First-principles data

formula & case & method & remark & ΔE$_B$(O 1s) with respect to the pristine-film O average [eV] \\
\hline
amorphous InGaZnO$_4$ generated with a cooling rate of 270 K/ps & O atom (of a hydroxyl; neighbours Ga at 1.93 Å (which has 4 O), Ga at 2.05 Å (5 O), In at 2.57 Å (5 O); H at 0.982 Å; 0.98 Å from the defect) at interstitial H (charge +1; as a hydroxyl; nearest metals Ga at 2.3 Å, Ga at 2.5 Å, In at 3.2 Å, Ga at 3.4 Å and In at 3.5 Å) & r2SCAN ΔSCF & a learned potential made the glass; includes a lasting rearrangement of the glass; without the cell's charged background, about 0.2 eV higher per unit of positive charge & 2.46 \\